DFT results

With LDA, we obtain for tetragonal Sn2ZrTiO6 in I4mm (remark: doubtful: it includes the strain energy of another functional's geometry) an energy relative to the composition-weighted average of SnTiO3 and SnZrO3 in their P4mm forms of 4.681 meV per atom.